formula	space group	system	method	remark	result
beta-Ga₂O₃	No. 12	Mg-In pair (Mg_Ga–In_Ga), charge -1, on the Ga site with 6 O at 1.94 to 2.07 Å, atom: Mg with 6 O at 1.98 to 2.15 Å, part of the defect	r2SCAN ΔSCF	such values missed their lab check, which had only other elements; the frozen core may make Mg's shifts 10 to 20% too large	core-level Mg 2p binding-energy shift (relative to Mg on Ga's site at charge -1) 0.01 eV; initial-state part of the Mg 2p shift (relative to Mg on Ga's site at charge -1) 0.01 eV; final-state (screening) part of the Mg 2p shift (relative to Mg on Ga's site at charge -1) 0.00 eV
GB diffusion of Ru in the Σ5 (310)[001] symmetric tilt GB of fcc Rh	-	-	RPBE	the same calculation in r2SCAN missed its lab check; not relaxed in its magnetic state	segregation energy from its most stable site in bulk Rh (negative if bound) -0.08 eV